Computed values

| formula | symmetry | experiment | theory | remark | energy of formation [eV/atom] |
|---|---|---|---|---|---|
| HfPtS4 | No. 10 | - | PBE+D3(BJ) | - | -0.99 |
| Gd2Ru3Ga9 | No. 63 | - | PBE+U | - | -0.51 |
| FeCo2Au4 | No. 166 | - | PBEsol | - | 0.26 |
| ordered Cd0.5Mg0.5O | No. 166 | - | PBE+D3(BJ) | - | -2.10 |
| CdMnAsCl | P-6m2 | - | SevenNet-0 (machine-learned potential) | doubtful: it includes the strain energy of another functional's geometry | -0.17 |
| In2TeSe | R3m | - | LDA | - | -0.39 |
| Nd2ZnO4 | No. 139 | - | PBEsol | - | -2.80 |
| D019 Fe3Ge | P63/mmc | - | PBE | - | -0.09 |
| Co4InGa | P-6m2 | - | MACE-MPA-0 (machine-learned potential) | - | 0.14 |
| TlVC2 | R3m | - | PW91 | doubtful: it includes the strain energy of another functional's geometry | 0.94 |
| ZrIr4In | No. 216 | - | PBE | doubtful: it includes the strain energy of another functional's geometry | -0.26 |
| TiNbN2 | No. 187 | - | PBEsol | - | -1.61 |
| ordered InP0.875As0.125 | No. 146 | - | PBEsol | - | -0.10 |
| Be3InPSb2 | No. 187 | - | r2SCAN | - | 0.05 |
| ZrHfTi2Si4 | No. 47 | - | PBEsol | - | -0.58 |
| VHfSSe3 | No. 156 | - | LDA | doubtful: it includes the strain energy of another functional's geometry | -1.06 |
| C40 tantalum disilicide | - | formation enthalpy = -119.2 kJ/mol (298 K) | MACE-MPA-0 (machine-learned potential) | - | -0.49 |
| ordered Zr0.5Ti0.5O2 | No. 59 | ZrTiO4 (Pbcn): formation enthalpy = -2024.1 kJ/mol (298 K) | LDA | - | -3.57 |
| MnVAsP | No. 156 | - | SevenNet-l3i5 (machine-learned potential) | - | -0.50 |
| Si3GeSn2 | Imm2 | - | PBE+D3(BJ) | - | 0.14 |
| CaSrTi2O6 | No. 225 | - | r2SCAN | doubtful: it includes the strain energy of another functional's geometry | -3.46 |
| vanadium pentasulfide | No. 139 | - | LDA | - | -0.48 |
| gallium antimonide | No. 71 | GaSb (ZnS type, F-43m): formation enthalpy = -41.7 kJ/mol, or -0.216 eV/atom (298 K) | r2SCAN | doubtful: it includes the strain energy of another functional's geometry | 0.07 |
| In5GaN6 | Cm | - | PBE | - | 0.05 |
| ScGaO3 | No. 161 | - | PBE | - | -2.63 |
| Ge3CO8 | No. 5 | - | MACE-MPA-0 (machine-learned potential) | - | -1.56 |
| TlGaTeSe | Ama2 | - | PBEsol | - | -0.42 |
| LuAlZr2O7 | No. 74 | - | PBE | doubtful: it includes the strain energy of another functional's geometry | -2.96 |
| SrAl2ZrO6 | No. 121 | - | MACE-MPA-0+D3(BJ) (machine-learned potential) | - | -3.25 |
| Cd2Bi2Te5 | No. 164 | - | MS2 | doubtful: it includes the strain energy of another functional's geometry | -0.16 |
| AlNbC2 | No. 166 | - | WC | doubtful: it includes the strain energy of another functional's geometry | -0.09 |
| MgSn2O5 | No. 63 | - | PBEsol | - | -2.00 |